DFT results

PBEsol gives VPtNi (space group Imm2) a formation energy of -0.5 eV per atom. SevenNet-l3i5+D3(BJ) (machine-learned potential) predicts that MgTiO3(001) (space group C2/m) (12.7 Å film) has a surface energy of 1.0 J/m². PBE+D3(BJ) gives Au substituting for Pb in Ca3PbF8 (space group P4/mmm) (1 in 4) (remark: doubtful: it includes the strain energy of another functional's geometry) a substitution energy of 5.8 eV. PBEsol predicts that the (010) surface of HfTiSi2 (space group Pmc21) (10.2 Å film) has a surface energy of 2.6 J/m².